Computed values

r2SCAN meta-GGA gives Hg$_{2}$ZnAu$_{6}$Pt$_{3}$ [Cmm2, No. 35] a volume of 17.2 A^3/atom.